Simulation summary

PBEsol predicts that the (0 1 0) surface plane of orthorhombic MgCd2S3 [Imm2] (12.2 Å film) has a valence band maximum below the vacuum level of 6.32 eV.

r2SCAN predicts that an Au-for-Pd substitution in C15 Laves phase BaPd2 (1 in 16) (remark: doubtful) has an electronic DOS in a window of about ±0.4 eV centered on the Fermi energy of 0.296 states/eV per atom.

PBE+D3(BJ) predicts that the (11-20) surface plane of trigonal CdZnSeTe [P3m1] (8.7 Å film) has a calculated energy band gap of 1.61 eV.

PBE predicts that a (110) surface slab of Mg2Pb (about 10 Å thick, with Si for the outermost Pb) (remark: doubtful) has a work function φ of 3.42 eV.